Calculated properties

crystal, space group, case, method, cell volume per atom [A^3/atom]
Ag2Mg3P2S, P4/mmm, P = 16 GPa, DFT-r2SCAN, 16
Pt2Ag5, I4/mmm, -, MACE-MPA-0 (machine-learned potential), 17